Task: estimate the DD-PBE0 on HSE06 geometries result for La substituting for Hf next to F substituting for O (La_Hf–F_O) in monoclinic HfO₂ (P2₁/c) (charge +1, spin 1/2, on the O site with 3 Hf at a mean 2.08 Å, about C1 symmetry, nucleus: O with 2 Hf at 2.04 to 2.11 Å, 1 O at 2.09 Å and 1 La at 2.35 Å, with the most spin).
Answer: isotropic part of the ¹⁷O hyperfine tensor -54.1 MHz, ¹⁷O dipolar hyperfine coupling T (A∥ = a_iso + 2T) -79.7 MHz, ¹⁷O CQ -8.00 MHz and integrated spin magnetization in the atom's Voronoi volume 0.480 electrons